Calculated properties

* (2×1) O overlayer of 0.5 ML coverage on Mo(110), O in threefold hollows, recoil ejection of Mo from the surface, single MD trajectory, 11.75 eV outward normal recoil of Mo (10 Mo-Mo, 2 Mo-O surface bonds, depth 1.12 Å below the top atom), cell area 1.12 nm², 0 K: r2SCAN molecular dynamics magnetic moment within the Mo's atomic spheres (at 10.6 fs) 0.00 μB, magnetic moment within the Mo's atomic spheres (at 23.12 fs) 1.69 μB, magnetic moment within the Mo's atomic spheres (at 36.78 fs) 2.82 μB, magnetic moment within the Mo's atomic spheres (at 49.12 fs) 3.36 μB, magnetic moment within the Mo's atomic spheres (at 65.78 fs) 3.84 μB, magnetic moment within the Mo's atomic spheres (at 83.78 fs) 4.07 μB